Computed values

Calculations on the (010) surface of Cs2Pb2STe2 (space group C2/m) (13.1 Å film) with r²SCAN yield an electron affinity of 2.15 eV.